Task: estimate the LC-ωPBE-D3(BJ)/SMD//B3LYP-D4 with no outer waters result for the aqueous conversion of [Zn(C2H8N2)(OH)(H2O)2]⁺ (distorted trigonal bipyramidal, singlet, ligand bound by 2 amine N) to [Zn(C2H8N2)(OH)(H2O)]⁺ (tetrahedral, singlet, ligand bound by 2 amine N) (balanced by liquid water; ligand, in any protonation state: ethylenediamine) (remark: not checked against measurements).
Answer: standard free energy change ΔG° at 25 °C -12.5 kJ/mol

Q: What does PBE0-D3(BJ)/SMD//B3LYP-D4 with no outer waters give for the aqueous conversion of [Bi(NO3)(H2O)7]²⁺ (square antiprismatic, singlet, ligand bound by 1 O) to [Bi(NO3)(H2O)6]²⁺ (dodecahedral, singlet, ligand bound by 2 O) (balanced by liquid water; ligand, in any protonation state: nitrate) (remark: not checked against measurements)?
A: The standard free energy change ΔG° at 25 °C is -5.3 kJ/mol.

Task: estimate the ωB97M-V/SMD//B3LYP-D4 with 12 explicit outer waters and a learned potential's vibrations result for the aqueous conversion of [Ga(HO2)3(H2O)2] (trigonal bipyramidal, singlet, ligand bound by 3 O, protonated at O ×3) to [Ga(HO2)2(H2O2)(OH)(H2O)] (trigonal bipyramidal, singlet, ligand bound by 2 O and 1 OH, protonated at O ×3 and coordinated O) (balanced by liquid water; ligand, in any protonation state: peroxide) (remark: not checked against measurements; unsure by about 10 kJ/mol).
Answer: standard free energy change ΔG° at 25 °C 21.0 kJ/mol

Q: What does r²SCAN-D4/SMD//B3LYP-D4 with no outer waters give for the aqueous conversion of [Fe(SO3)(H2O)5]⁺ (octahedral, sextet, ligand bound by 1 O) to [Fe(HSO3)(OH)(H2O)4]⁺ (octahedral, sextet, ligand bound by 1 O, protonated at O) (balanced by liquid water; ligand, in any protonation state: sulfite) (remark: not checked against measurements)?
A: The standard free energy change ΔG° at 25 °C is 12.2 kJ/mol.

Task: estimate the LC-ωPBE-D3(BJ)/SMD//B3LYP-D4 with no outer waters result for the aqueous conversion of [In(C6H5O2)(H2O)5]²⁺ (octahedral, singlet, ligand bound by 1 phenolic O, protonated at phenolic O) to [In(C6H5O2)(H2O)6]²⁺ (pentagonal bipyramidal, singlet, ligand bound by 1 phenolic O, protonated at phenolic O) (balanced by liquid water; ligand, in any protonation state: catecholate) (remark: not checked against measurements).
Answer: standard free energy change ΔG° at 25 °C 28.1 kJ/mol

Q: What does LC-ωPBE-D3(BJ)/SMD//B3LYP-D4 with no outer waters give for the aqueous conversion of [Co(C4H4O6)(H2O)3] (octahedral, quartet, ligand bound by 1 alcohol OH and 2 carboxyl O, protonated at alcohol O and coordinated alcohol O) to [Co(C4H4O6)(H2O)4] (octahedral, quartet, ligand bound by 2 carboxyl O, protonated at alcohol O ×2) (balanced by liquid water; ligand, in any protonation state: L-tartrate) (remark: not checked against measurements)?
A: The standard free energy change ΔG° at 25 °C is 15.5 kJ/mol.

Task: estimate the r²SCAN-D4/SMD//B3LYP-D4 with no outer waters result for the aqueous conversion of [Hf(C2H4NO2)2(OH)2(H2O)] (pentagonal bipyramidal, singlet, ligand bound by 2 amine N and 2 carboxyl O) to [Hf(C2H4NO2)(C2H5NO2)(OH)3(H2O)] (capped octahedral, singlet, ligand bound by 1 amine N and 2 carboxyl O, protonated at amine N) (balanced by liquid water; ligand, in any protonation state: glycinate) (remark: not checked against measurements).
Answer: standard free energy change ΔG° at 25 °C 11.4 kJ/mol

Task: estimate the ωB97M-V/SMD//B3LYP-D4 with no outer waters result for the aqueous conversion of [Cu(H2PO2)(H2O)5]⁺ (octahedral, doublet, ligand bound by 1 O) to [Cu(H2PO2)(H2O)3]⁺ (square planar, doublet, ligand bound by 1 O) (balanced by liquid water; ligand, in any protonation state: hypophosphite) (remark: not checked against measurements).
Answer: standard free energy change ΔG° at 25 °C 15.4 kJ/mol